compound, space group, system, method, remark, result
CH2CH2OH adsorbed on Ru(0001) precovered with 1.3 cod per nm², -, "1.59 nm² cell, cod: 1,5-cyclooctadiene", rev-vdW-DF2, -, O-H bond length within the adsorbate 0.98 Å
Ge(111) surface with every top-layer Ge atom singly H-terminated, -, "reaction Ge-H* + Si2Cl6 → Ge-Si(SiCl3)Cl2* + HCl (ligand exchange on a hydrogen-ended surface; SiCl3 = trichlorosilyl), 1.25 nm² cell", transition-state theory on rev-vdW-DF2//r2SCAN+rVV10, not checked against measurements, "log10 of the rate constant of crossing the barrier in s⁻¹ (from the adsorbed state, 300 °C) -3.2; log10 of the rate constant of crossing the barrier in s⁻¹ (from the adsorbed state, 400 °C) -0.8"
OH/α-cristobalite SiO2(101) with 4.9 NH2 nm⁻², -, "coverage 0.61 per nm², intact", HSE06-D3//r2SCAN+rVV10, "not checked against measurements; the surface is metastable, as it has a lower form; at best metastable, as a reacted form is lower in r2SCAN+rVV10", adsorption energy (negative if bound) -0.43 eV
bare TiN (100) substrate, -, "C atom (bonded to 3 H and N; one of 8 alike) of intact adsorbed Hf(NMe2)4, coverage 0.86 per nm²", r2SCAN ΔSCF on r2SCAN+rVV10 geometries, not checked against measurements, "initial-state part of the C 1s shift (relative to C bonded to 3 H and N in gaseous Hf(NMe2)4, a mean over 8 such atoms, after adding the adsorbate-free surface's work function) 0.41 eV"
bond scission in adsorbed SiBr2N(CH3)2 yielding SiBrN(CH3)2* + Br* on the Si/Ti-terminated (131) plane of the C54 polymorph of TiSi2 (Miller indices for a < b < c), -, -, harmonic transition-state theory on r2SCAN+rVV10//rev-vdW-DF2, the same calculation in rev-vdW-DF2 missed its lab check on barriers; a bond is so stretched that an adsorbate may be little more than its pieces; the path may not begin at the reactant's pose, log10 of the forward rate constant in s⁻¹ (200 °C) 11.0; log10 of the forward rate constant in s⁻¹ (300 °C) 11.0; log10 of the forward rate constant in s⁻¹ (400 °C) 11.0
"SiH4* → SiH3* + H* elementary reaction on Si-terminated PtSi ((011) facet, axes b < a < c) with an Si precoverage of 15.8 per nm²", -, 1.58 nm² cell, harmonic transition-state theory on r2SCAN+rVV10//rev-vdW-DF2, the same calculation in rev-vdW-DF2 missed its lab check on clean surfaces' barriers; the surface itself rearranges; the layer rearranges into a lower form than its reference; an adsorbed state may be short-lived; the search may have missed a lower arrangement of the layer, "log10 of the backward rate constant in s⁻¹ (300 °C, per site at unit coverages) -2.4"
anatase TiO2 (I41/amd) with W on 3.12% of the Ti sites (9.1×10²⁰ cm⁻³), -, "periodic array of neutral dopants, at the undoped r2SCAN lattice, no spin-orbit coupling", TASK on r2SCAN geometries, not checked against measurements, magnetic moment per dopant 0.19 μB; magnetic moment on W 0.10 μB; magnetic moment on W's neighbors -0.02 μB
ordered Hf0.5Zr0.5O2, Pc, "C dopant on an O site paired with an Y dopant on a Zr site (C_{O}–Y_{Zr}), polar orthorhombic phase, Hf and Zr in alternate (001) planes, charge +2, spin 1/2, on the O site with 2 Hf and 2 Zr at a mean 2.19 Å, about C1 symmetry, nucleus: Hf with 7 O at 2.03 to 2.27 Å, 3.23 Å from the atom with the most spin", HSE06 hybrid DFT, the isotropic part lacks core polarization, isotropic ¹⁷⁷Hf hyperfine coupling a 29.8 MHz; axial ¹⁷⁷Hf hyperfine coupling b (A∥ = a + 2b) 1.90 MHz
"Y,Ti-codoped polar orthorhombic (Pca2_1) HfO2 with Y on 12.5% and Ti on 6.25% of the cation sites and compensating vacancies on 3.12% of the O sites", -, "stress-free, one quasi-random Hf26Y4Ti2O62 cell, lowest unconstrained path found for polarization reversal in 32 formula units", HSE06 on r2SCAN+rVV10 geometries, not checked against measurements; the polar phase is strongly distorted, switching barrier 48.3 meV per formula unit
α-alumina, R-3c, "Ca dopant on an Al site paired with a Cl dopant on an O site (Ca_{Al}–Cl_{O}), charge +1, spin 1/2, about C1 symmetry, nucleus: Cl with 3 Al at 2.13 to 2.24 Å and 1 Ca at 2.51 Å, part of the defect, 6.03 Å from the atom with the most spin", HSE06 hybrid DFT, the isotropic part lacks core polarization; in a test radical the isotropic part was over 25% off the all-electron value, isotropic ³⁵Cl hyperfine coupling a 0.51 MHz; axial ³⁵Cl hyperfine coupling b (A∥ = a + 2b) 0.53 MHz
cubic indium oxide, -, "Mo dopant on an In site paired with a native O interstitial (Mo_{In}–O_{i}), charge +1, C1 symmetry, local vibrational mode: the highest of 6, mainly a stretch of Mo-O", r2SCAN meta-GGA, -, share of the mode's kinetic energy (on the defect's O) 0.58; share of the mode's kinetic energy (on an O 2.40 Å from the defect's O) 0.20; share of the mode's kinetic energy (on an O 2.58 Å from the defect's O) 0.06; share of the mode's kinetic energy (on a Mo 1.79 Å from the defect's O) 0.05; share of the mode's kinetic energy (on an O 2.31 Å from the defect's O) 0.03; share of the mode's kinetic energy (on an O 2.50 Å from the defect's O) 0.03
gaseous CH2F2, -, name: difluoromethane, binary-encounter-Bethe (BEB) theory on G0W0 levels//ωB97X-D3(BJ), not checked against measurements, "electron-impact ionization rate coefficient (Maxwellian electrons, kT = 2 eV) 1.4e-17 m³/s; electron-impact ionization rate coefficient (Maxwellian electrons, kT = 3 eV) 2.3e-16 m³/s; electron-impact ionization rate coefficient (Maxwellian electrons, kT = 5 eV) 2.5e-15 m³/s; electron-impact ionization rate coefficient (Maxwellian electrons, kT = 10 eV) 2e-14 m³/s"
O interstitial near the amorphous HfO2/monolayer MoS2 interface, -, "0.1 Å into the monolayer MoS2 from interface 1, bonded to 1 S at charge 0, bonded to 1 H + 1 Hf at charge -2", HSE06+D3(BJ), one site in one model; shallow levels aren't counted; the defect moves or rebonds away from this site, stable charge with the Fermi level at the VBM of monolayer MoS2 0.00 e; stable charge with the Fermi level at the CBM of monolayer MoS2 -2 e
rutile GeO2 (P42/mnm) with Cl/(Cl+O) = 1.04% (7.5×10²⁰ cm⁻³), -, "periodic array of neutral dopants, at the undoped r2SCAN lattice, no spin-orbit coupling", r2SCAN meta-GGA, not checked against measurements, "dopant scattering potential for electrons (rms matrix element times cell volume, between states 0.62 Å⁻¹ apart and 1.07 eV from the band edge) 87 eV Å³"
monoclinic hafnium oxide, P21/c, "Si dopant on a Hf site paired with a W dopant on a Hf site (Si_{Hf}–W_{Hf}), charge +1, C1 symmetry, atom: the defect's Si, with 4 O as neighbours", r2SCAN meta-GGA, -, "on-site force constant (stiffest axis, with all other atoms held) 41.2 eV/Å²; on-site force constant (middle axis, with all other atoms held) 37.8 eV/Å²; on-site force constant (softest axis, with all other atoms held) 27.2 eV/Å²"
H2F3⁻-mediated Si–N bond breaking in the Si(NH2)2(OH)-NH2 cluster model of silicon nitride in water, -, "3 further explicit waters, etchant at 1 mol/L, associative path", PBE0-D3(BJ)/SMD//B3LYP-D4, this method missed its lab check; the change with temperature is unreliable; ωB97M-V's Si-N barriers are far below those from measured etch rates, "log10 of the Eyring rate per bond in s⁻¹ (80 °C, 1 mol/L of etchant) 9.0"